the oxidation of the Si–Ge bond in the SiGe cluster model Si(OH)3-GeH3 by HO2⁻ in water (3 more waters included explicitly, 1 mol dm⁻³ etchant, oxidation proceeds stepwise) was studied in ωB97M-V/C-PCM//B3LYP-D4 (remark: this method missed its lab check; the change with temperature is unreliable; ωB97M-V's barriers for Ge and SiGe are far above those from measured etch rates), where its log10 of the pseudo-first-order Eyring rate constant per bond in s⁻¹ at 80 °C and 1 mol/L etchant equals 6.8.
the aqueous cleavage of the Si-O bond of Si(OSiH3)2(OH)-OH (a cluster model of SiO2) by HF2⁻ (3 further explicit waters, etchant at 1 mol/L, associative path) was studied in DLPNO-CCSD(T)/CBS//B3LYP-D4 plus ωB97M-V/SMD solvation (remark: this method missed its lab check; the change with temperature is unreliable), where its log10 of the pseudo-first-order Eyring rate constant per bond in s⁻¹ at 80 °C and 1 mol/L etchant equals 2.7.